formula; space group; case; method; result
La2Ag2O2TeSe; #99; substitutional Pr impurity at the La site, 1b lattice site, (x, y, z) = (0.5, 0.5, 0.6), growth limit where this defect forms most easily; r2SCAN with HSE06 band edges; defect formation energy at the valence band maximum (q = 0) 0.06 eV
FeSe2; #205; (110) slab, outermost layer a half-occupied layer of Se, subsurface FeSe and Se; r2SCAN; computed band gap at the surface 0.00 eV